DFT results

Formula	Space group	System	Method	Result
3R-MoSe2	R3m	-1.5% biaxial strain in the (0001) plane	PBE+D3(BJ)	minimum optical phonon frequency ω$_{min}$ at the Γ point (imaginary modes negative) 169.6 1/cm
KLaCr$_2$O$_6$	P4/mmm	under 4 GPa	DFT (PBE)	minimum optical phonon frequency ω$_{min}$ at the Γ point (imaginary modes negative) 118.6 1/cm
Y$_2$InN$_3$	P$\bar{3}$m1	-	PET-OMat-S+D3(BJ) (machine-learned potential)	minimum optical phonon frequency ω$_{min}$ at the Γ point (imaginary modes negative) 102.3 1/cm
SnSe	Cmcm	-	rVV10	minimum optical phonon frequency ω$_{min}$ at the Γ point (imaginary modes negative) -55.17 1/cm
MoSeTe	R3m	shear strain of +4.5% between the [1$\bar{1}$00] and [0001] directions	r²SCAN+D3(BJ)-ATM	minimum optical phonon frequency ω$_{min}$ at the Γ point (imaginary modes negative) 139.3 1/cm; mean electronic dielectric constant ε$_∞$ 14.49; orientationally averaged refractive index in the long-wavelength limit 3.806
CuBiBr$_4$	R$\bar{3}$m	-	PET-MAD-S 1.6 (machine-learned potential)	minimum optical phonon frequency ω$_{min}$ at the Γ point (imaginary modes negative) -74.76 1/cm
wurtzite MgTe	-	-	DFT (PBE)	minimum optical phonon frequency ω$_{min}$ at the Γ point (imaginary modes negative) 39.43 1/cm
NaAgO$_2$	C2/m	shear strain of +4.5% between the [010] and [100] directions	DFT (PBEsol)	minimum optical phonon frequency ω$_{min}$ at the Γ point (imaginary modes negative) 127.9 1/cm
GeSSe	P3m1	-	PBE+D3	minimum optical phonon frequency ω$_{min}$ at the Γ point (imaginary modes negative) 146.0 1/cm
La2NP	R-3m	+0.5% biaxial strain in the (0001) plane	PET-OMAD-S (machine-learned potential)	minimum optical phonon frequency ω$_{min}$ at the Γ point (imaginary modes negative) -73.01 1/cm
niggliite (PtSn)	-	-	MACE-MPA-0 (machine-learned potential)	minimum optical phonon frequency ω$_{min}$ at the Γ point (imaginary modes negative) 77.41 1/cm
alpha-alane (AlH$_3$)	-	-	DFT (PBEsol)	minimum optical phonon frequency ω$_{min}$ at the Γ point (imaginary modes negative) 287.6 1/cm; mean electronic dielectric constant ε$_∞$ 5.050; orientationally averaged refractive index in the long-wavelength limit 2.247; optical birefringence (extraordinary minus ordinary) 0.044
SnSiO$_4$	Cmmm	-	MACE-MPA-0 (machine-learned potential)	minimum optical phonon frequency ω$_{min}$ at the Γ point (imaginary modes negative) 145.3 1/cm
Sr$_2$MgSn$_2$O$_7$	P$\bar{4}$2$_1$m	-	SevenNet-0 (machine-learned potential)	minimum optical phonon frequency ω$_{min}$ at the Γ point (imaginary modes negative) -65.35 1/cm
Li$_3$Ag$_3$Sn$_2$	Pmm2	-	SevenNet-0 (machine-learned potential)	minimum optical phonon frequency ω$_{min}$ at the Γ point (imaginary modes negative) 45.99 1/cm
WTeSe	-	sheet, +0.75% biaxial strain in its plane	DFT (PBEsol)	minimum optical phonon frequency ω$_{min}$ at the Γ point (imaginary modes negative) 80.06 1/cm
In4SeS3	P3m1	-	PET-OMAD-S+D3(BJ) (machine-learned potential)	minimum optical phonon frequency ω$_{min}$ at the Γ point (imaginary modes negative) 23.80 1/cm
HfGeSi$_2$O$_8$	Immm	-	MACE-MPA-0 (machine-learned potential)	minimum optical phonon frequency ω$_{min}$ at the Γ point (imaginary modes negative) 88.63 1/cm
CrTaC$_2$	P4/mmm	-	revPBE	minimum optical phonon frequency ω$_{min}$ at the Γ point (imaginary modes negative) 159.3 1/cm
hexagonal diamond Si	P63/mmc	+1% uniaxial strain along [1-100], other dimensions held	DFT (LDA)	minimum optical phonon frequency ω$_{min}$ at the Γ point (imaginary modes negative) 99.91 1/cm
zinc-blende GaP	F-43m	+1.5% shear strain between [110] and [001]	GFN1-xTB (tight binding)	minimum optical phonon frequency ω$_{min}$ at the Γ point (imaginary modes negative) 296.3 1/cm
Cd$_4$S$_3$Se	Pmm2	biaxial ε$_∥$ = +0.8%, (001) plane	MACE-MPA-0 (machine-learned potential)	minimum optical phonon frequency ω$_{min}$ at the Γ point (imaginary modes negative) 38.73 1/cm
Y2Sc2InN5	R3m	-	PET-OMat-S (machine-learned potential)	minimum optical phonon frequency ω$_{min}$ at the Γ point (imaginary modes negative) 81.85 1/cm
B2 NiAl	Pm$\bar{3}$m	biaxial ε$_∥$ = -0.8%, (111) plane	EAM (force field)	minimum optical phonon frequency ω$_{min}$ at the Γ point (imaginary modes negative) 319.9 1/cm